DFT results

GGA-PBEsol run on K₂N₂O₃S₃ (Pm) finished: average K-site bond length (first coordination sphere) = 3.414 Å